formula & symmetry & case & method & volume in LDA [Å³ per atom] & formation energy in LDA [eV per atom] \\
\hline
ScRu4B4 & I41/acd, No. 142 & compare: mixture & LDA & 10.80 & -0.474 \\
IrB3S3 & Cm, No. 8 & compare: mixture & LDA & 11.69 & -0.398 \\
Na4BaO3 & R-3 & compare: mixture & LDA & 15.02 & -1.717 \\
Lu4Pd3 & I4/mmm, No. 139 & compare: mixture & LDA & 20.07 & -0.764 \\